DFT results

LDA predicts that AlN in the flat-layer P6_3/mmc-type hexagonal structure (planarity imposed), 37.5% of cation sites occupied by Sc (cell and ions relaxed to zero stress, single Al30Sc18N48 SQS cell) (remark: the same calculation in HSE06 missed its lab check) has a computed VBM–CBM gap (counting any defect levels) of 1.40 eV.
HSE06 on r2SCAN+rVV10 geometries gives tetragonal (P42/nmc) ZrO2 with Sc on 12.5% of the cation sites and compensating vacancies on 3.12% of the O sites (stress-free, one quasi-random Zr28Sc4O62 cell) (remark: not checked against measurements) a computed VBM–CBM gap (counting any defect levels) of 5.59 eV.
HSE06 on r2SCAN+rVV10 geometries gives monoclinic (P21/c) HfO2 with Y on 3.12% of the cation sites, Sc on 3.12% of the cation sites and compensating vacancies on 1.56% of the O sites (stress-free, one quasi-random Hf30YScO63 cell) (remark: not checked against measurements) a computed VBM–CBM gap (counting any defect levels) of 5.24 eV.
DD-PBE0 on r2SCAN+rVV10 geometries predicts that SrTiO3 (perovskite, 8 f.u.) with 1 Al-for-Ti and 1 Nb-for-Ti substitutions (lowest-energy ordering sampled, stress-free Pm structure) (remark: not checked against measurements) has a computed VBM–CBM gap of 3.42 eV.
HSE06 on r2SCAN+rVV10 geometries predicts that polar orthorhombic (Pca21) HfO2 with Ti on 6.25% of the cation sites ((111) film at +1% biaxial strain, one quasi-random Hf30Ti2O64 cell, uniform polarization reversal with the polar and spacer layers swapping roles) has a computed VBM–CBM gap (at the transition state) of 5.11 eV.
HSE06 gives charge-compensated La/Sc co-doped polar orthorhombic HfO2 (Pca2_1) with La on 3.12% and Sc on 3.12% of cation sites and vacancies on 1.56% of O sites (cell and ions relaxed to zero stress, single Hf30LaScO63 SQS cell) (remark: not checked against measurements) a computed VBM–CBM gap (counting any defect levels) of 5.07 eV.
HSE06 on r2SCAN+rVV10 geometries predicts that the 180° domain wall on (100) in polar orthorhombic (Pca21) Hf0.75Zr0.25O2 (with the tetragonal pattern kept and the polar layers in register, cations ordered with one Zr in each 12-atom cell) (remark: not checked against measurements) has a computed VBM–CBM gap (of a single domain, on the supercell's k-mesh) of 5.82 eV, a computed VBM–CBM gap (with the walls, on the supercell's k-mesh) of 5.61 eV, a ΔEv (relative to single domain) of 0.12 eV and a conduction band edge relative to a single domain's of -0.09 eV.
HSE06 on r2SCAN+rVV10 geometries gives polar orthorhombic Hf0.5Zr0.5O2 (space group 29) with a cation-site Ce fraction of 6.25% ((111) film, +1% epitaxial strain, one Hf15Zr15Ce2O64 SQS supercell) (remark: not checked against measurements) a computed VBM–CBM gap (counting any defect levels) of 3.94 eV.
HSE06 on r2SCAN+rVV10 geometries gives P42/nmc-phase ZrO2 with 6.25% Si on the cation sublattice, dopants filling neighbouring cation planes one by one, the planes normal to the b axis of the polar phase (no applied stress or strain, modeled with a Zr30Si2O64 cell) (remark: not checked against measurements) a computed VBM–CBM gap (counting any defect levels) of 5.79 eV.
HSE06 predicts that monoclinic (P21/c) Hf0.5Zr0.5O2 with Si on 9.38% of the cation sites (stress-free, one quasi-random Zr15Hf14Si3O64 cell) (remark: not checked against measurements; the monoclinic phase is strongly distorted) has a computed VBM–CBM gap (counting any defect levels) of 5.65 eV.
PBEsol predicts that monoclinic (P21/c) HfO2 with Ca on 3.12% of the cation sites and compensating vacancies on 1.56% of the O sites (clamped to the polar phase's (001) plane at +2% biaxial strain, in its own lowest orientation, one quasi-random Hf31CaO63 cell) (remark: not checked against measurements) has a computed VBM–CBM gap (counting any defect levels) of 3.83 eV.
HSE06 on r2SCAN+rVV10 geometries gives HfO2:Zr in the polar orthorhombic phase at 75% cation substitution, the dopants filling adjacent (100) cation planes in turn (stress-free Zr24Hf8O64 supercell, uniform polarization switching with interchange of the polar and nonpolar layers) (remark: another path to the same state is lower) a computed VBM–CBM gap (at the transition state) of 6.32 eV.
HSE06 on r2SCAN+rVV10 geometries predicts that perovskite CaTiO3 with 3 Hf for Ti in 8 formula units (one quasi-random cell, stress-free, space group P1) (remark: not checked against measurements) has a computed VBM–CBM gap of 4.12 eV.
DD-PBE0 on r2SCAN+rVV10 geometries predicts that perovskite SrTiO3 with 1 Al for Ti and 1 Nb for Ti in 4 formula units (lowest arrangement found, stress-free, space group P4/m) (remark: not checked against measurements) has a computed VBM–CBM gap of 3.10 eV.
DD-PBE0 on r2SCAN+rVV10 geometries gives perovskite SrTiO3 with 1 Zr for Ti in 4 formula units ((111) film at -2% biaxial strain, space group P1) (remark: not checked against measurements; for one orientation of the dopants) a computed VBM–CBM gap of 3.71 eV.
LDA predicts that polar Pca2₁ orthorhombic HfO2 (epitaxial constraint: polar phase (001), biaxial strain +1%, orientation chosen by lowest energy for this phase) (remark: not checked against measurements) has a computed VBM–CBM gap of 4.34 eV.